## α-tantalum oxide phosphate, n-type carriers
r²SCAN + SOC results
Seebeck coefficient at 300 K (doping 1e+18 per cm³): -650 μV/K
Seebeck coefficient at 300 K (doping 1e+19 per cm³): -452 μV/K
Seebeck coefficient at 300 K (doping 1e+20 per cm³): -265 μV/K
Seebeck coefficient at 300 K (doping 1e+21 per cm³): -126 μV/K

## Mo2InBi3O12 (C2/c), at T = 600 K
r2SCAN results
median free path (heat carriers): 4.7 nm
median speed (heat carriers): 1.8 km/s
median lifetime (heat carriers): 3.0 ps

## Na2MgGeO4 (Pc)
r2SCAN results
remark: without LO-TO splitting
highest zone-center phonon: 789 cm-1

## ZnAgAsS3 (Cc), mobile holes (h⁺)
HSE06 + SOC results
highest power factor over relaxation time (300 K): 12 ×10¹⁰ W/(m K² s)
highest power factor over relaxation time (600 K): 25 ×10¹⁰ W/(m K² s)
highest power factor over relaxation time (900 K): 30 ×10¹⁰ W/(m K² s)

## Au2Hf (I4/mmm)
r2SCAN results
percent change of axes for 1 percent of volume (a): 0.39
percent change of axes for 1 percent of volume (c): 0.22

## FeBa2O4 (P2_1/c)
r²SCAN+U results
remark: without LO-TO splitting
highest zone-center phonon: 700 cm-1

## Na5GeP3 (P2_1/c), at T = 300 K
r2SCAN results
lattice thermal conductivity (a): 0.98 W/(m K)
lattice thermal conductivity (b): 0.78 W/(m K)
lattice thermal conductivity (c): 0.86 W/(m K)

## CrTl2NaF6 (Fm-3m)
r²SCAN+U results
rms displacement along one axis at 0 K (Na): 0.063 Å
rms displacement along one axis at 0 K (Tl): 0.043 Å
rms displacement along one axis at 0 K (Cr): 0.041 Å
rms displacement along one axis at 0 K (F): 0.070 Å